Simulation summary

crystal  space group  case  functional  remark  result
amorphous CaMgSi₂O₆ with one added Cu atom  -  total charge +1, EF halfway between the band edges, sample mean over cells with the metal at each cell's lowest-energy site  HSE06 on r²SCAN geometries  not checked against measurements; a learned potential made the glass  dissolution energy with respect to a free Cu atom -2.47 eV
EtCOOH adsorbed on W(110), with half a layer of O in threefold hollows (2×1)  -  adsorbed without dissociation, 0.88/nm²  rev-vdW-DF2  -  shortest O_ads–W_surf bond distance 2.19 Å
amorphous Si₃N₄, surface groups: 4.3 NH₂/nm² + 4.3 NH/nm²  -  MoO2Br2 adsorbed on a full inhibitor layer of acetylacetone (enol) (bound by Hacac + NH2* → C5H7O2* + NH3; 3.4 per nm²), cell footprint 1.16 nm²  optB88-vdW//r²SCAN+rVV10  not checked against measurements; one patch of a glass that a learned potential made; the slab has a lower form  energy of molecular adsorption, with negative values meaning bound -0.99 eV
Sn(C₁₄H₂₂N₂) crystal  -  molecular crystal, space group Cmcm, 2 formula units per primitive cell  r²SCAN+rVV10//rev-vdW-DF2  the same calculation in rev-vdW-DF2 missed its lab check on differences between like compounds; melting and decomposition are ignored  log10 VP (Pa, 25 °C) -4.6; log10 VP (Pa, 100 °C) -0.6; log10 VP (Pa, 150 °C) 1.3; log10 VP (Pa, 200 °C) 2.8; equilibrium sublimation temperature at p = 1 Torr 450 K
a single Cl adatom on graphene  -  -  r²SCAN+rVV10 in VASP  this method missed its lab check on barriers  Ea for hopping along the fast-diffusion direction 0.012 eV
tricarbonyl(1,3-cyclohexadiene)ruthenium adsorbed on amorphous SiO2 with 4.1 OH per nm²  -  adsorbed without dissociation, 0.69/nm²  HSE06-D3//r²SCAN+rVV10  the same calculation in r2SCAN+rVV10 missed its lab check; one small patch, and a learned potential made the glass; the surface is metastable, as it has a lower form  energy of adsorption, negative when adsorption is favorable -1.04 eV
bare (111) face of Cu₂O  -  Cl atom (bonded to Cu of the surface) of the adsorbed product of the step HfCl4 → HfCl3* + Cl*, 0.81 nm⁻² coverage  r²SCAN on r²SCAN+rVV10 geometries  another termination may be more stable; the surface is metastable, as it has a lower form; the product may have lower forms  Bader atomic charge q(Cl) in the electronic ground state -0.55 e
N adatom on free-standing monolayer h-BN  -  -  r²SCAN+rVV10+SOC  the conduction band edge is a weakly bound state; such values missed their lab check  E_CBM - E(+1/0) 5.39 eV; E_CBM - E(0/−1) 3.21 eV
the reaction CHC(O)O* + O* → CC(O)O* + OH* on Ru(10-15)  -  -  r²SCAN+rVV10//rev-vdW-DF2  not checked against measurements  reaction energy at infinite separation of the adsorbed species -0.21 eV
amorphous Ga₂O₃ with one added Mo atom  -  total charge +5, EF halfway between the band edges, sample mean over cells with the metal at each cell's lowest-energy site  DD-PBE0 on r²SCAN geometries  not checked against measurements; a learned potential made the glass  dissolution energy with respect to a free Mo atom -7.98 eV
amorphous InGaZnO4 of low density (4.75 g/cm³)  -  Zn atom (neighbours O at 1.92, 1.97 and 2.00 Å; H at 1.65 Å; nearest metal Zn at 2.78 Å; 1.65 Å from the defect) at an O vacancy holding two H (charge 0; as two H on metals; the missing O was bonded to 1 Ga and 2 Zn; nearest metals Ga at 1.8 Å, Zn at 2.0 Å, Zn at 2.8 Å, In at 2.9 Å and Ga at 3.7 Å)  LAK on r²SCAN geometries  such values missed their lab check; a learned potential made the glass  ⁶⁷Zn NQCC (C_Q) 20.8 MHz; EFG tensor asymmetry 0.58
silicon replacing one host atom in the outermost plane of the molybdenum (111) surface  -  -  r²SCAN+rVV10 on rescaled rev-vdW-DF2 geometries  the same calculation in rev-vdW-DF2 missed its lab check on pure metals  substitution energy of Si for Mo relative to bulk Si and bulk Mo -1.73 eV; segregation energy ΔE_seg referenced to a like site 5.2 Å beneath the surface (negative values favour this site) -1.63 eV
amorphous 5:1:3 indium-gallium-zinc oxide  -  In atom (bonded to 6 O; to 5 O without the defect; 3.57 Å from the defect) at interstitial H (charge -1; as H on metal; nearest metals Zn at 1.7 Å, In at 1.7 Å, Zn at 2.5 Å, In at 3.1 Å and In at 3.3 Å)  LAK on r²SCAN geometries  such values missed their lab check, which had only other elements; a learned potential made the glass; usually not the lowest form at this charge  ¹¹⁵In quadrupole coupling C_Q (eQV_zz/h) -259 MHz
m-HfO₂  -  N substituting for O (N_{O}), charge +4, at a 3-fold site of O, C1 symmetry, local vibrational mode: the 2nd highest of 2, an asymmetric O-N-O stretch  DFT-r2SCAN  -  kinetic energy distribution (KED) fraction for the N atom in the defect 0.60; fractional contribution to the kinetic energy of the mode from one oxygen atom located 1.37 Å from the defect nitrogen 0.21; fractional contribution to the kinetic energy of the mode from one oxygen atom located 1.36 Å from the defect nitrogen 0.13
reaction H2* + F* → HF* + H* on Si-terminated MnP-type RhSi(011) (axes b < a < c)  -  -  harmonic transition-state theory on r²SCAN+rVV10//rev-vdW-DF2  the same calculation in rev-vdW-DF2 missed its lab check on barriers; a lower path, on which other bonds change too, may exist  log10 of the forward rate constant in site⁻¹ s⁻¹ at 200 °C and unit coverages -6.5; log10 of the forward rate constant in site⁻¹ s⁻¹ at 300 °C and unit coverages -3.7; log10 of the forward rate constant in site⁻¹ s⁻¹ at 400 °C and unit coverages -1.8; base-10 logarithm of the per-site reverse rate constant in s⁻¹ at 300 °C and unit coverages 7.8
GaN(0001) with three Cl for every four top Ga atoms and adsorbed NH₃  -  coverage 0.95 per nm², reacted: its N on 1 Ga, Cl came loose from the slab, and in the surface 4 Ga-Cl bonds opened and 1 Ga-Cl bond formed  rev-vdW-DF2//r²SCAN+rVV10  not checked against measurements; the slab has an unscreened polarization field; other products may be lower  reaction energy for chemisorption from the gas, with reaction at the surface (negative = exothermic) -1.22 eV
bond scission of adsorbed Mo(PF₃)₆ that gives Mo(PF₃)₅* and PF₃* on the Si-terminated (110) surface of Mo₃Si  -  -  harmonic transition-state theory on RPBE//rev-vdW-DF2  -  log10 of the reaction probability per gas-surface collision at 300 °C -21.9
gas-phase dissociative ionization e⁻ + BCl2(NEt2) → BCl(NEt2)⁺ + Cl + 2 e⁻  -  -  ωB97M-V//ωB97X-D3(BJ)  not checked against measurements  Eth (thermochemical, 0 K) 11.25 eV
Si  No. 227  ordered alloy with Al substituting for 1 of 16 Si atoms, neutral Si₁₅Al supercell, space group F4̄3m, (111)[112̄] shear, all other stress components relaxed  DFT-r2SCAN  not checked against measurements; earlier instabilities weren't tested  ideal shear strength τ_max (first peak of true stress vs. strain) 8.21 GPa; engineering shear strain γm corresponding to the stress maximum 31.5 %; change in ideal shear strength relative to the pure host -13.1 %
sinoite (Si₂N₂O)  -  Sb substituting for Si (Sb_{Si}), charge 0, spin 1/2, about C1 symmetry, nucleus: Si with 1 O at 1.63 Å and 3 N at 1.69 to 1.72 Å, 3.07 Å from the atom with the most spin  r²SCAN on HSE06 geometries  -  spin-up minus spin-down electron count in the atom's Voronoi cell 0.004 electrons
clean Si0.25Ge0.75(001)-2×1  -  band of the rock of GeH3 bonded to Si (mixed with the motion of the slab's own bonds; 2 modes per cell) at the reacting site after the step GeH4(g) → GeH3* + H* (at the two atoms of one dimer (bare Si and bare Si)), 2.5 nm² cell  r²SCAN+rVV10  the product may have lower forms  share of the assigned vibration in the band 69 %
pseudomorphic In0.5Ga0.5P on GaAs(001)  -  mean line of the regular In atoms inside the In0.5Ga0.5P in a stack  PBEsol on HSE06 geometries  one small model of the interface; the alloy is an ordered stand-in  atom-to-atom standard deviation σ of the In 3d chemical shift (initial state) 0.01 eV
InAs  No. 216  (110) antiphase boundary, laterally shifted from the ideal geometry, under 2% biaxial tension in the fault plane  LDA on r²SCAN geometries  not checked against measurements  fault energy per unit area 343 mJ/m²
bare (100) face of TiN  -  bis(cyclopentadienyl)ruthenium adsorbed on a full inhibitor layer of trimethoxy(propyl)silane (bound by Si(nPr)(OMe)3 → SiC5H13O2* + CH3O*; 1.7 per nm²), less one molecule per cell,, cell footprint 1.78 nm²  optB88-vdW//r²SCAN+rVV10  not checked against measurements  energy of molecular adsorption, with negative values meaning bound -1.03 eV
rocksalt-structured Al₀.₆₇Sc₀.₃₃N with substitutional Lu at a cation fraction of 12.5%  -  fully relaxed, single Al₂₆Sc₁₆Lu₆N₄₈ SQS  r²SCAN+rVV10  this method missed its lab check  energy above the wurtzite phase 94.9 meV per formula unit
WN  No. 221  F bound to the N vacancy, 4 W and 8 N around the fluorine atom  DFT-r2SCAN  -  shortest F-W interatomic distance 2.23 Å; shortest F-N interatomic distance 2.88 Å; d(F–V_N) with the vacancy at the nearest ideal N site 0.00 Å
transition structure for the gas-phase insertion reaction between SiH₂Cl₂ and SiH₂ to give SiH₂ClSiH₂Cl  -  singlet PES  ωB97X-D3(BJ)  -  imaginary frequency ν‡ (absolute value) 146 cm-1; Hirshfeld charge of the first reactant fragment 0.02 e
beta-Ga₂O₃  -  N substituting for O (N_{O}), charge 0, spin 1/2, on the O site with 3 Ga at a mean 1.87 Å, about Cs symmetry, nucleus: Ga with 4 O at 1.83 to 1.86 Å, 3.39 Å from the atom with the most spin, mean of 2 alike  DFT-HSE06  -  spin-up minus spin-down electron count in the atom's Voronoi cell -0.001 electrons; PAW-sphere p spin population of the atom -0.001 electrons
gas-phase dissociative ionization e⁻ + Hf(EtCp)(NMe2)2 → Hf(NMe2)2⁺ + EtCp + 2 e⁻  -  -  B2GP-PLYP-D3(BJ)//ωB97X-D3(BJ)  not checked against measurements  Eth (thermochemical, 0 K) 10.05 eV
wurtzite ZnO doped with 25% Be on the cation sites  -  film orientation (0001), +2% biaxial strain, Zn₃₆Be₁₂O₄₈ simulation cell, one quasi-random structure  DFT (LDA)  the same calculation in HSE06 missed its lab check  theoretical E_gap (counting any defect levels) 1.68 eV
the reaction AlFI2* → AlI2* + F* on Al/Rh-terminated RhAl(110)  -  -  optB88-vdW//rev-vdW-DF2  the same calculation in rev-vdW-DF2 missed its lab check; a bond is so stretched that an adsorbate may be little more than its pieces; only an estimate, as no saddle converged  activation energy from the adsorbed reactant 1.18 eV
amorphous Ta₂O₅ with an areal OH density of 4.7 groups/nm²  -  reaction O-Hf(C5H5)(NMe2)2* + H2O → O-Hf(C5H5)(NMe2)(OH)* + HNMe2 (co-reactant's ligand exchange; following O-H* + HfCp(NMe2)3 → O-Hf(C5H5)(NMe2)2* + HNMe2; the grafted Hf is bonded to one O of the surface), cell cross-section 1.27 nm² parallel to the surface  ωB97M-V//r²SCAN+rVV10  r2SCAN+rVV10 missed its lab check on barriers; a higher saddle may lie on the way; a lower path may exist; one patch of a glass that a learned potential made; other bonds change too; the barrier may be largely the molecule's release from another site  reverse barrier from the adsorbed products 1.18 eV; overall activation energy, largest rise from any state to a later one, with desorption included 1.40 eV